Simulation summary

the transition state in the aqueous oxidation of the Ge-H bond of GeH2(SiH3)-H (a cluster model of SiGe) by H2O2 with HCl, 3 further explicit waters, etchant at 1 mol/L, its parts already together, one-step oxidation; at this point: Ge-O forms, H-O forms, Ge-H breaks and O-O breaks by B3LYP-D4/C-PCM -> Ge-H distance (bond to the leaving group) 1.624 Å, magnitude of the imaginary frequency 804 cm-1, Ge-O distance (forming bond) 3.027 Å, angle between the forming bond and the bond to the leaving group 8 degrees
NiSi2/Al0.86B0.14N/NiSi2 stack in short circuit ((0001)-oriented wurtzite film, Si-terminated (111) electrodes), 8 cation planes thick, ordered alloy with zigzag chains of the rarer cation, fluorite-type NiSi2 strained to fit the film, abrupt single-domain model, planes counted from the interface that the polarization points away from by r2SCAN+rVV10 (remark: not checked against measurements; the electrode is strained by up to 5.8%; an electrode reconstructed) -> mean cation Bader charge in cation plane 7 2.36 e, mean cation Bader charge in cation plane 8 2.25 e
Si0.5Ge0.5(100), with OH on each dimer's Si and H on its Ge, on alternate sides of the row, Hf atom (bonded to 4 N, and to O of the surface) of intact adsorbed Hf(NMe2)4, coverage 0.82 per nm² by PBEsol ΔSCF on r2SCAN+rVV10 geometries (remark: not checked against measurements; one random arrangement of the alloy; at best metastable, as a reacted form is lower; less sure, as electrons probably drifted into a level that the hole pulls down; less sure for a transition metal in a compound) -> core-level Hf 4f7/2 binding-energy shift (relative to Hf bonded to 4 N in gaseous Hf(NMe2)4) -0.16 eV
N dangling bond (two Si back-bonds) carrying added F in the interface region of Si3N4 on polar Al0.25Ga0.75N, 1.8 Å inside the a-Si3N4 layer, measured from interface 2 with the N-face (000-1) of Al0.25Ga0.75N by r2SCAN (remark: one site in one model; a metastable level in HSE06; the glass itself may hold the carrier; a lower structure may be missing; a nearby site is lower; a lower state of another sort isn't counted; the carrier is trapped on other atoms nearby; the same calculation in HSE06 missed its lab check) -> transition level above valence band of Al0.25Ga0.75N (+1/0) 0.75 eV
Si2Cl6* dissociation into SiCl2SiCl3* and Cl* on Si-terminated TaSi2(10-12) with 15.7 preadsorbed F atoms per nm², lateral cell area: 1.53 nm² by rev-vdW-DF2 (remark: this method missed its lab check on clean surfaces' barriers; the layer has a lower arrangement that the search missed; the barrier may be far too high, as the path may not begin at the reactant's lowest pose; the surface itself rearranges; counts from the reactant's rearranged layer; the top may be too high, as its layer is in a higher form than the reactant's; the search may have missed a lower arrangement of the layer; may include a further rebuilding of the surface; no saddle was found on the path) -> energy of the proposed path's top relative to the gas-phase reactant 1.98 eV, energy of the proposed path's top less that on the clean surface, both relative to the gas 2.19 eV
reaction Sc(Me-amd)3* → Sc(CH3NC(CH3)NCH2)(Me-amd)2* + H* on Al/Sc-terminated Al3Sc(111) precovered with 15.3 Al per nm², 2.03 nm² cell, Me-amd: N,N'-dimethylacetamidinate by RPBE//rev-vdW-DF2 (remark: the surface itself rearranges; the layer rearranges into a higher form than its reference, and a lower one may exist) -> activation barrier from the adsorbed reactant 1.88 eV, energy of the transition state relative to the gas-phase reactant 1.58 eV
TiN (100) surface, bare before adsorption, with 8.4 × 10¹⁴ S atoms/cm² adsorbed, reaction H2S(g) → S(surface) + H2(g), A = 0.71 nm² per surface cell by RPBE//r2SCAN+rVV10 (remark: not checked against measurements; a rebuilt layer, which a real surface needn't reach; the slab may be too thin) -> mean reaction energy (from zero up to this coverage) -0.05 eV
bare monoclinic ZrO2(001), etch step *Zr + *OH + HCl(g) → *Zr-Cl + H2O(g) (HCl turning OH into H2O; once the site has reacted with 1 HCl), 1.07 nm² cell by RPBE//r2SCAN+rVV10 (remark: not checked against measurements; includes a rearrangement after desorption; the reference surface relaxed to a lower form; the surface is metastable, as it has a lower form) -> desorption energy of the gaseous product -0.34 eV
lead adatom on rhodium (111) by transition-state theory on r2SCAN+rVV10 with PBEsol's prefactor (remark: this method missed its lab check on barriers; the slab's magnetism may be an artefact) -> rate per path of hopping in the easiest direction (25 °C) 2.6e+10 s⁻¹
cubic Sc2O3 [Ia-3], interstitial Ag by r2SCAN (remark: the guest may have taken a host atom's site) -> distance from the Ag atom to its nearest neighbour, O (charge -1) 2.22 Å
AlN, calcium–hydrogen complex (Ca_Al–H_i), charge +1, spin 1/2, about C1 symmetry, nucleus: Al with 4 N at 1.85 to 1.91 Å, 1.91 Å from the atom with the most spin by PBEsol on HSE06 geometries (remark: the isotropic part lacks core polarization) -> isotropic ²⁷Al hyperfine coupling a -19.5 MHz, axial ²⁷Al hyperfine coupling b (A∥ = a + 2b) 0.45 MHz
Al2MgO4 spinel [Fd-3m], calcium at the aluminum position (Ca_Al) by HSE06 (remark: a lower state may be missing; the host's gap may be too narrow; not checked against measurements) -> transition level above valence band (+1/0) 0.35 eV, transition level below conduction band (+1/0) 6.83 eV, transition level above valence band (0/-1) 0.81 eV, transition level below conduction band (0/-1) 6.37 eV
sinoite (Si2N2O), scandium at the silicon position (Sc_Si), charge -1, atom: O with 1 Si at 1.59 Å and 1 Sc at 1.91 Å, 1.9 Å from the defect by r2SCAN -> Bader charge of O (ground state) -1.50 e, change in the Bader charge of O (from the perfect crystal) 0.14 e
InGaZnO4 (amorphous, quench rate = 270 K/ps), O atom (neighbours Ga at 1.91 Å (which has 5 O), Ga at 1.91 Å (5 O), In at 2.20 Å (5 O); 3.59 Å from the defect) at an O vacancy with one H 3.6 Å away (charge -1; as H on metal; the missing O was bonded to 2 In and 1 Ga; the metals nearest to the vacant site are Zn at 1.5 Å, In at 1.9 Å, Zn at 2.1 Å, Zn at 2.6 Å and Ga at 3.0 Å) by LAK ΔSCF on r2SCAN geometries (remark: not checked against measurements; a learned potential made the glass; metals trap two of the electrons, and in HSE06 such forms are almost never as stable as charge +1; includes a lasting rearrangement of the glass; without the cell's charged background, about 0.2 eV higher per unit of positive charge) -> core-level O 1s binding-energy shift (relative to its element's mean in the defect-free film) -0.22 eV
aqueous-phase Si-N cleavage by HF + H3PO4 in Si(OH)3-NHSi(OH)3 (SiN cluster model), 1 M pre-complexed etchant, +3 explicit H2O, associative route by LC-ωPBE-D3(BJ)/SMD//B3LYP-D4 (remark: this method missed its lab check; rough, as its top isn't a saddle; ωB97M-V's Si-N barriers are far below those from measured etch rates) -> Gibbs energy barrier at 25 °C (largest rise from the reactants or any minimum reached first) 28.5 kJ/mol, log10 of the Eyring rate per bond in s⁻¹ (25 °C, 1 mol/L of preassociated etchant) 7.8
reaction MoH2Cp2(g) + Si2H6(g) → MoSi2(s) + 2 CpH(g) + 3 H2(g) by ωB97M(2) with measured sublimation enthalpies and rev-vdW-DF2's formation energy of the solid (remark: the same calculation in ωB97M-V missed its lab check) -> reaction enthalpy at 298 K -1.72 eV
the gas-phase protolysis Mo((CH3)3CN)2(N(CH3)2)2 + HCOOH → Mo((CH3)3CN)2(N(CH3)2)(HCOO) + HN(CH3)2 by PBE0-D3(BJ)//ωB97X-D3(BJ) (remark: the same calculation in ωB97M-V missed its lab check on transition metals' reaction enthalpies) -> reaction enthalpy at 298 K -37.8 kJ/mol
ordered InAs0.25P0.75 [P-43m], interstitial palladium atom (Pd_i), alloy with ordered site occupancies by r2SCAN+rVV10 (remark: the spin is unsure; a lower state may be missing) -> unpaired electrons (charge +1) 1, unpaired electrons (charge 0) 0.0, local moment on the Pd atom (charge +1, in its PAW sphere) 0.25 μB
ordered Hf0.5Zr0.5O2 [Pc], carbon–scandium complex (C_O–Sc_Hf), polar orthorhombic phase, Hf and Zr in alternate (001) planes, charge +1, on the O site with 2 Hf at 2.04 to 2.13 Å and 1 Zr at 2.17 Å, atom: C with 2 O at 1.44 to 1.56 Å, 1 Zr at 2.17 Å, 1 Sc at 2.24 Å and 1 Hf at 2.37 Å, part of the defect by PBEsol ΔSCF on r2SCAN geometries (remark: such values missed their lab check; the ground state's spin is unsure) -> core-level C 1s binding-energy shift (relative to C on O's site at charge -2) 4.96 eV
protolytic elimination of HF from RuF5 + HCl to form RuClF4 in the gas phase by ωB97X-D3(BJ) -> Ru-F distance (reacting bond in the first reactant) 1.83 Å, Ru-F Mayer bond order (reacting bond in the first reactant) 0.89, Hirshfeld charge on the Ru in the first reactant 1.02 e, H-Cl distance (reacting bond in the second reactant) 1.28 Å, H-Cl Mayer bond order (reacting bond in the second reactant) 0.99
amorphous In-Zn oxide (In:Zn = 5:1), In atom (bonded to 5 O; to 6 O without the defect; 2.26 Å from the defect) at an O vacancy with one H 2.8 Å away (charge -1; as H on metal; the missing O was bonded to 3 In; the metals nearest to the vacant site are In at 1.5 Å, In at 1.9 Å, In at 2.3 Å, In at 2.8 Å and In at 3.4 Å) by r2SCAN (remark: not checked against measurements; a learned potential made the glass; metals trap two of the electrons, and in HSE06 such forms are almost never as stable as charge +1; without the cell's charged background, about 0.2 eV higher per unit of positive charge; with the core hole its sign may differ) -> initial-state In 1s binding-energy shift (relative to its element's mean in the defect-free film) 0.17 eV, initial-state In 1s binding-energy shift (relative to the same atom without the defect) 0.29 eV
HF-induced splitting of the Si–N bond in a water-solvated silicon nitride cluster (Si(NHSiH3)(NH2)2-NH2), 3 additional explicit water molecules, 1 M etchant, associative mechanism by ωB97M-V/SMD//B3LYP-D4 (remark: this method missed its lab check; ωB97M-V's Si-N barriers are far below those from measured etch rates) -> Gibbs energy barrier at 25 °C (largest rise from the reactants or any minimum reached first, even off the path) 19.5 kJ/mol, log10 of the Eyring rate per bond in s⁻¹ (25 °C, 1 mol/L of etchant) 9.4
amorphous In-Ga-Zn oxide (In:Ga:Zn = 2:1:3), O atom (bonded to 2 Ga and 2 Zn; 2.57 Å from the defect) at an O vacancy (charge +2; the missing O was bonded to 1 In, 1 Ga and 2 Zn; nearest metals Zn at 2.1 Å, Zn at 2.3 Å, In at 2.4 Å, Ga at 2.4 Å and Zn at 3.3 Å) by r2SCAN (remark: not checked against measurements; a learned potential made the glass; without the cell's charged background, about 0.2 eV higher per unit of positive charge; with the core hole its sign may differ) -> initial-state O 1s binding-energy shift (relative to its element's mean in the defect-free film) 1.23 eV, initial-state O 1s binding-energy shift (relative to the same atom without the defect) 0.99 eV
molybdenum (100) (clean starting surface, added nitrogen coverage 10.1 nm⁻²), recoil ejection of Mo from the surface, θ = 0° kick along the outward normal to Mo, 7.634 eV, anchored by 9 Mo-Mo and 4 Mo-N bonds, 0.25 Å below the highest atom, 0.79 nm² cell, 0 K, single trajectory by r2SCAN molecular dynamics -> kinetic energy of the Mo along the normal (at 176.58 fs) 0.54 eV, kinetic energy of the Mo along the normal (at 227.11 fs) 0.40 eV
initially bare Si(100), with buckled dimers (p(2×2)), after adsorbing 13.5 S per nm², reaction 1/2 S2(g) → S(surface), 1.18 nm² cell by HSE06//r2SCAN+rVV10 (remark: r2SCAN+rVV10 missed its lab check on metals; a rebuilt layer, which a real surface needn't reach) -> mean reaction energy (from zero up to this coverage) -2.09 eV, mean reaction energy (from 10.2 per nm² up to this coverage) -1.98 eV
formation of MoO2(NH2)Br* and HBr* from MoO2(HBr)(NH2)Br* on the Mo/N-terminated (001) facet of β-phase Mo2N by r2SCAN+rVV10//rev-vdW-DF2 (remark: the same calculation in rev-vdW-DF2 missed its lab check; the program warned about an electronic state; no saddle was found on the path) -> energy of the proposed path's top above the adsorbed reactant 0.36 eV
the reaction Ni(tmeda)Cl* + AlH3Cl* → NiH(tmeda)Cl* + AlH2Cl* on Al-terminated NiAl(100), tmeda: tetramethylethylenediamine by harmonic transition-state theory on optB88-vdW//rev-vdW-DF2 (remark: the same calculation in rev-vdW-DF2 missed its lab check on barriers) -> log10 of the forward rate constant in s⁻¹ (200 °C, per site at unit coverages) 11.9, log10 of the forward rate constant in s⁻¹ (300 °C, per site at unit coverages) 12.1, log10 of the forward rate constant in s⁻¹ (400 °C, per site at unit coverages) 12.2, log10 of the backward rate constant in s⁻¹ (300 °C, per site at unit coverages) 11.2
lone Cu atom adsorbed on Pt(111) with both in-plane lattice constants expanded by 3% by PBEsol -> distance to the nearest Pt atom (at the easiest hop's saddle) 2.39 Å, height above the clean surface's outermost atom (at the easiest hop's saddle) 1.74 Å, Bader charge (at the easiest hop's saddle) 0.32 e, magnitude of its Hirshfeld spin moment (at the easiest hop's saddle) 0.00 μB
fluorinated (-111) surface of monoclinic HfO2 with 18.3 fluorine atoms per square nanometer, one impact of a neutral 75 eV Ar atom, normal incidence (polar angle 0°), impact parameter 0.1 Å to the highest atom (F), 0.08 Å to F 1.8 Å above the top and 0.69 Å to Hf at the top, slab temperature 0 K, depths below the host's topmost atom, negative above by r2SCAN molecular dynamics (remark: one trajectory, not a mean) -> distance from the projectile to its nearest atom (at 56.8 fs) 2.58 Å, distance from the projectile to its nearest atom (at 98.3 fs) 2.78 Å, distance from the projectile to its nearest atom (at 139.5 fs) 2.98 Å, distance from the projectile to its nearest atom (at 181.9 fs) 3.36 Å
amorphous indium zinc oxide with an atomic In:Zn ratio of 1:2, Zn atom (bonded to 4 O and 1 H; to 4 O without the defect; 1.87 Å from the defect) at interstitial H (charge -1; as H on metal; nearest metals In at 1.8 Å, Zn at 1.9 Å, Zn at 2.1 Å, In at 2.9 Å and In at 2.9 Å) by r2SCAN (remark: not checked against measurements; a learned potential made the glass; usually not the lowest form at this charge; without the cell's charged background, about 0.2 eV higher per unit of positive charge; with the core hole its sign may differ) -> initial-state Zn 1s binding-energy shift (relative to its element's mean in the defect-free film) -0.10 eV, initial-state Zn 1s binding-energy shift (relative to the same atom without the defect) 0.01 eV
clean Nb(110), ordered monolayer of the phosphonic acid C8H19O3P (R-PO(OH)2 → RPO3H* + ½ H2, R = octyl), 4.34 × 10¹⁴ molecules/cm², 1 per cell by rev-vdW-DF2 (remark: this kind of calculation missed its lab check) -> monolayer thickness (from the uncoated surface's top atom to the molecules', not counting H) 11.3 Å
oxidative addition Pt(CH3)2(CO)(g) + GeH4(g) → PtH(GeH3)(CH3)2(CO)(g) by collision-limit rate theory on ωB97M-V//ωB97X-D3(BJ) (remark: this method missed its lab check on rates; no saddle was found, and the real rate may be far lower; a species has a lower, rearranged form; may be far slower at low pressure; the bond is only partly broken in the product) -> log10 of an upper bound on the rate constant in cm³ molecule⁻¹ s⁻¹ (100 °C, high-pressure limit) -9.5, log10 of an upper bound on the rate constant in cm³ molecule⁻¹ s⁻¹ (200 °C, high-pressure limit) -9.5, log10 of an upper bound on the rate constant in cm³ molecule⁻¹ s⁻¹ (300 °C, high-pressure limit) -9.4, log10 of an upper bound on the rate constant in cm³ molecule⁻¹ s⁻¹ (400 °C, high-pressure limit) -9.4